Ni2Si [No. 62], free-standing [001] nanowire (d = 0.64 nm), 21 atoms/cell, cell formula Ni14Si7, 300 K, I ∥ wire axis
functional: r²SCAN
remark: not checked against measurements; magnetic here, unlike the bulk, perhaps spuriously; functionals differ widely on its moments; another spin state competes; another spin state is nearly tied, and may conduct very differently
ballistic conductance for a Fermi level shift of -0.1 eV: 2.74 G₀
ballistic conductance for a Fermi level shift of +0.1 eV: 2.48 G₀

[Pt(C2H6NO)(OH)3(H2O)](aq), octahedral, singlet, ligand bound by 1 alcohol O and 1 amine N; ligand, in any protonation state: ethanolamine
functional: B3LYP-D4/C-PCM with 12 explicit outer waters
mean bond length from Pt to the ligand's alcohol O: 1.985 Å
average bond distance between Pt and the amine N of the ligand: 2.062 Å
mean Pt–O(hydroxo) distance: 2.024 Å
mean Pt–O(water) bond distance: 2.091 Å
no. of H-bonds donated to outer H₂O: 6
number of H-bonds accepted by the solute from the outer waters: 7

reaction Ni(iPr-dad)2* → Ni(iPr-dad)* + iPr-dad* on Ni/Si-terminated NiSi(111) precovered with 2.6 H per nm², 1.54 nm² cell, iPr-dad: 1,4-diisopropyl-1,4-diazabutadiene
functional: rev-vdW-DF2
remark: this method missed its lab check on clean surfaces' barriers; the layer rearranges into a higher form than its reference, and a lower one may exist; the clean surface's value is doubtful; DFT didn't follow the whole path; the saddle is mainly another motion than the bond's breaking; it binds differently on the clean surface
transition-state destabilization relative to the clean surface, both energies referenced to the gas (positive = less stable): 1.15 eV

Ni3Si [No. 221], vanadium diffusion via vacancies, Ni-substitutional, in a pair with V_Ni, rich limits at Δμi = 0 or zero vacancy formation energy, whichever is reached first, without other compounds
functional: optB86b-vdW on r2SCAN geometries
remark: the same calculation in r2SCAN missed its lab check; an upper bound; diffusion in real samples may be far faster
activation energy for diffusion including vacancy formation in the nickel-rich limit: 2.41 eV
activation energy for diffusion including vacancy formation in the silicon-rich limit: 1.81 eV